First-principles data

Ta2AsPO10 in C2 was studied in TPSS (remark: doubtful: it includes the strain energy of another functional's geometry), where its E$_{form}$ equals -2.3 eV/atom.
Within SevenNet-0 (machine-learned potential), InAlSbBi(11$\bar{2}$0) surface in R3m (6.9 Å film) is found to have a surface energy γ of 0.3 J/m^2.
Within PBE+D4, CdHg$_{2}$ZnS$_{4}$(010) surface in Cm (4.1 Å film) is found to have a theoretical smallest direct gap of 1.731 eV.
A neutral N interstitial in β-Ge3N4 in P63/m (28-atom cell) was studied in HSE06@PBE (remark: doubtful), where its theoretical maximum gap around the Fermi energy equals 1.982 eV.